DFT results

Q: What does r2SCAN+rVV10 give for an isolated iridium adatom at an A step on Ir(111)?
A: The first-neighbor distance to Ir at the foot of the step is 2.52 angstrom, the Bader partial charge at the base of the step is -0.05 e and the absolute Hirshfeld spin magnetic moment at the base of the step is 0.29 μ_B.